crystal & space group & system & method & remark & result \\
\hline
formation of singlet trigonal bipyramidal [VCl$_{5}$] from singlet octahedral [VCl$_{5}$(H$_{2}$O)] in aqueous solution & - & reaction balanced with liquid water & r²SCAN-D4/SMD//B3LYP-D4 with no outer waters & not checked against measurements & standard Gibbs free energy change at 25 °C 21.7 kJ mol⁻¹ \\
SiGe (F-43m) with Sb on 0.926% of the Ge sites (2.2×10²⁰ cm⁻³) & - & ordered alloy, periodic array of neutral dopants, at the undoped r2SCAN lattice, no spin-orbit coupling & DFT-r2SCAN & the same calculation in HSE06 missed its lab check & computed energy gap change of the dopant-free host with an equal number of excess electrons in a homogeneous neutralizing background -0.002 eV; Drude effective mass of the pure host with as many conduction electrons on a homogeneous positive background 0.315 m0; unscreened plasma energy ħω_p of the undoped host at the same electron density in jellium 0.974 eV \\
amorphous In-Ga-Zn oxide (In:Ga:Zn = 1:1:2) & - & O atom (bonded to 2 In, 1 Ga and 1 Zn; 2.88 Å from the defect) at interstitial H (charge -1; as a hydroxyl; nearest metals Zn at 2.3 Å, Zn at 2.3 Å, Ga at 2.5 Å, Ga at 2.8 Å and In at 3.0 Å) & LAK on r²SCAN geometries & such values missed their lab check; a learned potential made the glass; metals trap two of the electrons, and in HSE06 such forms are almost never as stable as charge +1 & electric quadrupole coupling constant C_Q of the O-17 nucleus 3.10 MHz \\
non-crystalline In-Ga oxide of metal composition In:Ga = 3:1 & - & In atom (bonded to 6 O at 2.10 to 2.31 Å), pristine structure from quench run 1 & HSE06 on r²SCAN geometries & such values missed their lab check, which had only other elements; a learned potential made the glass & ¹¹⁵In NMR quadrupolar coupling parameter C_Q -182 MHz \\
gaseous TaF5 & - & at 10 Pa with 100 Pa N$_{2}$ as the bath gas & unimolecular rate theory on PBE0-D3(BJ) & the same calculation in ωB97M-V missed its lab check on main-group rates; faster routes may be missing & log10(k$_{max}$ / s⁻¹) for total one-step unimolecular decomposition at 100 °C, with k$_{max}$ an upper bound -61.4; log10(k$_{max}$ / s⁻¹) for total one-step unimolecular decomposition at 200 °C, with k$_{max}$ an upper bound -44.6; log10(k$_{max}$ / s⁻¹) for total one-step unimolecular decomposition at 300 °C, with k$_{max}$ an upper bound -33.7; log10(k$_{max}$ / s⁻¹) for total one-step unimolecular decomposition at 400 °C, with k$_{max}$ an upper bound -26.1 \\
gaseous bis(acetylacetonato)zinc (Zn(acac)2) & - & C atom (bonded to O and 2 C; one of 4 alike), isolated molecule & r²SCAN+rVV10 & - & bond length d(C-O) 1.27 Å; shortest C–C bond length 1.40 Å; maximum C–C bond length 1.50 Å \\
amorphous InGaZnO4 & - & O atom (of a hydroxyl; neighbours Zn at 2.04 Å (which has 5 O), Ga at 2.17 Å (6 O), In at 2.32 Å (6 O); H at 0.986 Å; 0.99 Å from the defect) at interstitial H (charge +1; as a hydroxyl; nearest metals Zn at 2.2 Å, In at 2.6 Å, Ga at 2.7 Å, In at 2.8 Å and Ga at 2.9 Å) & HSE06 ΔSCF on r²SCAN geometries & a learned potential made the glass; without the cell's charged background, about 0.2 eV higher per unit of positive charge & O 1s core-level shift (CLS) from the mean O binding energy in the pristine film 1.19 eV \\
GaN in the flat-layer P6_3/mmc-type hexagonal structure (planarity imposed), 8.33% of cation sites occupied by Yb & - & fully relaxed, single Ga$_{44}$Yb$_{4}$N$_{48}$ SQS & r²SCAN+rVV10 & not checked against measurements & relative energy with respect to the wurtzite phase 415.4 meV per formula unit \\
hexagonal La2O3 & P-3m1 & vacancy of O, charge -2, spin 1, on the O site with 4 La at a mean 2.39 Å, about C3v symmetry, nucleus: La with 7 O at 2.37 to 2.77 Å, 6.02 Å from the atom with the most spin & DD-PBE0 on HSE06 geometries & hardly checked against measurements for such a metal; the orbital term is left out, and may be large; the isotropic part lacks core polarization & isotropic HFCC for lanthanum-139 -59.4 MHz; axial component T of the ¹³⁹La A-tensor (A∥ = a$_{iso}$ + 2T) -5.66 MHz \\
the aqueous reaction SiF2(SiH3)2 + S(O)2(OH)(OOH) → SiF2(SiH3)(OSiH3) + H2SO4 & - & undissociated molecules at 1 mol/L in pure water, no explicit solvent & ωB97M-V/SMD//B3LYP-D4 & checked against only a few measurements & ΔG of reaction (25 °C) -572.0 kJ mol⁻¹; reaction energy (electronic, no ZPE or thermal corrections) -577.1 kJ mol⁻¹ \\
the reaction MoOI3* → MoOI2* + I* on Mo(110) precovered with 8.0 O per nm² & - & 1.12 nm² cell & RPBE//rev-vdW-DF2 & this method puts whole depositions too far uphill; the layer rearranges into a higher form than its reference, and a lower one may exist & reaction energy at infinite separation of the adsorbed species -0.29 eV \\
lutetium-doped HfO$_{2}$ in the polar Pca2_1 phase, Lu on 6.25% of cation sites with compensating V_O on 1.56% of O sites & - & fully relaxed, single Hf$_{30}$Lu$_{2}$O$_{63}$ SQS & r²SCAN+rVV10 & - & mean static k value at fixed strain 20.7; static dielectric constant for E ∥ a (long axis), clamped cell 18.5; static dielectric constant along b at fixed strain 22.1; clamped static relative permittivity along the polar axis c 21.6 \\
a-InGaZnO (In:Ga:Zn = 1:1:4) & - & Zn atom (bonded to 5 O at 1.98 to 2.25 Å), pristine structure from quench run 4 & DFT-r2SCAN & such values missed their lab check; a learned potential made the glass & C_Q(⁶⁷Zn) 29.6 MHz; asymmetry η$_{Q}$ of the quadrupole coupling tensor 0.45 \\
gaseous Mo(acac)2(OH)2 & - & acac: acetylacetonate & r²SCAN-D4//ωB97X-V & the singlet is spin-contaminated, so the true gap may be twice this & singlet–triplet gap (E$_{S}$ − E$_{T}$) 42.2 kJ mol⁻¹ \\
cluster of 4 Ti atoms on Cu(111) & - & most stable configuration found, no reaction with the surface & RPBE & the same calculation in r2SCAN+rVV10 missed its lab check & E$_{b}$/n relative to isolated adatoms (positive = attractive) 0.75 eV; single-atom removal energy, referenced to an isolated adatom on the surface 0.91 eV; formation energy per atom relative to the bulk metal 1.11 eV; E$_{b}$/n relative to isolated gas-phase atoms (positive = bound) 3.70 eV; E$_{frag}$ (2 + 2 atoms, fragments adsorbed) 1.53 eV \\
low-cristobalite SiO$_{2}$(101) with 4.9 single silanol groups per square nanometre & - & reaction O-WF5* + H2O → O-WF4(OH)* + HF (co-reactant's ligand exchange; following O-H* + WF6 → O-WF5* + HF; the grafted W is bonded to one O of the surface), in-plane supercell area 1.63 nm² & r²SCAN+rVV10 & - & W–O distance for the bond formed in the reaction, in the product 1.85 Å; H–O distance for the bond formed in the reaction, in the product 0.97 Å \\
a-InGaZnO (In:Ga:Zn = 1:3:2) & - & H atom (of a hydroxyl; nearest O at 0.968 and 2.35 Å; its O has Ga at 1.85 Å (which has 4 O), Zn at 2.12 Å (5 O)) at interstitial H (charge +1; as a hydroxyl; nearest metals Ga at 2.4 Å, Zn at 2.5 Å, Zn at 2.8 Å, Zn at 2.9 Å and Zn at 2.9 Å) & LAK on r²SCAN geometries & such values missed their lab check, which had only other elements; a learned potential made the glass & ²H quadrupole coupling C_Q (eQV_zz/h) 0.290 MHz; asymmetry η$_{Q}$ of the quadrupole coupling tensor 0.08 \\
amorphous HfO$_{2}$ with 6.7×10¹⁴ OH/cm² & - & reaction O-H* + MoCl5 → O-MoCl4* + HCl at a full inhibitor layer of butylphosphonic acid (bound by BuPO3H2 + OH* → PC4H10O3* + H2O; 3.3 per nm²), less one molecule per cell,, in-plane cell area 1.19 nm² & r²SCAN+rVV10 & not checked against measurements; from a constrained structure, not a true saddle; one patch of a glass that a learned potential made & E$_{TS}$ relative to the separated reactants -0.87 eV; activation barrier from the adsorbed state 0.57 eV; inhibitor-induced shift in transition-state energy (inhibited minus uninhibited surface, each at its best site) 1.07 eV \\
MoOBr2 adsorbed on Si-terminated tetragonal MoSi2(112) & - & - & optB88-vdW//rev-vdW-DF2 & the same calculation in rev-vdW-DF2 missed its lab check on binding energies; some starts fell apart, so it may be short-lived & adsorption free energy in the harmonic approximation at 200 °C and 10 Pa -2.65 eV; adsorption free energy in the harmonic approximation at 300 °C and 10 Pa -2.35 eV; adsorption free energy in the harmonic approximation at 400 °C and 10 Pa -2.05 eV \\
gas-phase reaction SnF4(SMe2) → SnF4 + Me2S & - & - & a collision-limit estimate on ωB97M-V//PBE0-D3(BJ) & not checked against measurements & maximum possible log10 k∞ at 200 °C, k∞ in s⁻¹ 7.4; maximum possible log10 k∞ at 300 °C, k∞ in s⁻¹ 9.2; maximum possible log10 k∞ at 400 °C, k∞ in s⁻¹ 10.4 \\
baddeleyite (ZrO$_{2}$) & - & C incorporated on the O sublattice (CO), charge +1, spin 1/2, on the O site with 3 Zr at a mean 2.09 Å, about C1 symmetry, nucleus: O with 4 Zr at 2.16 to 2.29 Å, 2.65 Å from the atom with the most spin & DFT-HSE06 & this charge is never the stable one & isotropic ¹⁷O HFCC -9.96 MHz; uniaxial hyperfine constant b of the oxygen-17 nucleus (A∥ = a + 2b) -4.41 MHz; electric quadrupole interaction constant eQV_zz/h of O-17 -0.99 MHz; asymmetry of the EFG tensor 0.39; spin density integrated over the atom's Voronoi cell 0.027 electrons; net s-electron spin within the atom's projector augmented-wave sphere 0.001 electrons \\
initially unpassivated, dimerized germanium (100) in the buckled p(2×2) structure, after taking up 1.6 HBr per nm² by adsorption & - & reaction HBr(g) → HBr(surface, split or whole), 1.28 nm² slab cell & RPBE//r²SCAN+rVV10 & r2SCAN+rVV10 missed its lab check on metals & mean energy of reaction for building up this coverage from zero -1.45 eV; mean reaction energy between 0.8 nm⁻² and this coverage -1.45 eV \\
Ti-alloyed polar Pca2₁ HfO$_{2}$ with Ti on 12.5% of cation sites & - & fully relaxed, single Hf$_{28}$Ti$_{4}$O$_{64}$ SQS & DFT-PBEsol & - & mean static k value at fixed strain 26.8; static dielectric constant for E ∥ a (long axis), clamped cell 23.5; static dielectric constant along b at fixed strain 29.8; clamped static relative permittivity along the polar axis c 27.2 \\
gaseous NiFCl & - & name: chlorofluoronickel & binary-encounter-Bethe (BEB) theory on Hartree-Fock orbitals with an ωB97M-V threshold & not checked against measurements; Hartree-Fock's electronic state may differ from DFT's & electron-impact ionisation rate coefficient for Maxwellian electrons at kT = 2 eV 7.2e-17 m³/s; electron-impact ionisation rate coefficient for Maxwellian electrons at kT = 3 eV 7.9e-16 m³/s; electron-impact ionisation rate coefficient for Maxwellian electrons at kT = 5 eV 6.4e-15 m³/s; electron-impact ionisation rate coefficient for Maxwellian electrons at kT = 10 eV 3.8e-14 m³/s \\
elementary step CHCHCHC* + * → CCHCHC* + H* on Ir(211) & - & - & rev-vdW-DF2 & the barrier may be far too high, as the path may not begin at the reactant's lowest pose & r(C···H) of the scissile bond in the transition structure 1.47 Å; absolute value of the transition-state imaginary frequency, frozen slab 821 cm-1; Q$_{ads}$^TS (Bader, net) -0.65 e; ΔZPE‡ (forward) -0.17 eV \\
an extra Ge atom in hydrogenated amorphous silicon carbonitride (SiCN:H) with 39% H & - & mean over cells' lowest sites & HSE06 on r²SCAN geometries & not checked against measurements; the glass is a bond-switching model & charge-state transition level (2+/0) referenced to the VBM 1.23 eV \\
W (single atom) / free-standing 1L h-BN with divacancy & - & - & RPBE on r²SCAN+rVV10 geometries & the same calculation in r2SCAN+rVV10 missed its lab check & E$_{sheet}$ + E$_{free}$ atom − E$_{sheet}$+atom at the most stable site 8.19 eV; energy of the transition state for crossing the sheet, with the free atom as zero -7.25 eV; energy of the lowest-energy site referenced to the adatom on the pristine sheet -8.31 eV; energy at the top of the pass-through path measured from the adatom state on the pristine monolayer -7.37 eV \\
the first transition state in the aqueous cleavage of the Si-O bond of SiH(OH)2-OSiH3 (a cluster model of hydrogen silsesquioxane) by water & - & 3 further explicit waters, in pure water, associative path; at this point: Si-O forms and 2 H transfers & ωB97M-V/SMD//B3LYP-D4 & - & Wiberg bond index of the Si–O bond to the leaving group 0.56; partial charge on the central Si from IAO population analysis 1.62 e; IAO-derived partial atomic charge on the O being displaced -1.05 e; WBI(Si–O, forming) 0.50 \\
the gas-phase reaction NbOF3 → NbOF2 + F & - & - & PBE0-D3(BJ) & not checked against measurements & enthalpy of bond dissociation at 298 K 593.6 kJ mol⁻¹; reaction entropy ΔS$_{r}$ (298 K, 1 bar) 155 J/(mol K) \\
Cu native-oxide surrogate, Cu$_{2}$O(100) with 5.6 bridging OH per square nanometer & - & reaction O-H* + RuO4 → O* and (RuO4·H)*, in-plane cell area 1.43 nm² & r²SCAN+rVV10 & - & d$_{TS}$(H–O) of the bond formed in the reaction 1.07 Å; d$_{TS}$(O–H) of the bond cleaved in the reaction 1.45 Å; minimum possible magnitude of the transition state's imaginary frequency 277 cm-1 \\
ring opening of adsorbed cyclo[C(CH)CCCHCH] to adsorbed CHCCHCHCC on the Si-terminated (011) surface of IrSi (lattice parameters b < a < c) & - & - & rev-vdW-DF2 & not checked against measurements & reaction energy at infinite separation of the adsorbed species 1.27 eV \\
bare buckled-dimer Si(100)-p(2×2) surface & - & band of the Si-N stretch of N bonded to two C, Hf and Si (mixed with the skeletal bend at N bonded to two C, Hf and Si; one mode per cell) at the reacting site after the step Hf(NEtMe)4 → Hf(NEtMe)3* + NEtMe*, 1.2 nm² per periodic cell & r²SCAN+rVV10 & the product may have lower forms & band position (harmonic approximation) 624 cm-1; harmonic frequency with H replaced by D 568 cm-1 \\